Calculations on the (001) facet of ZrS2 (zirconium disulfide) [Fd-3m] (film thickness 5.1 Å) with DFT-LDA yield an electron affinity of 4.93 eV.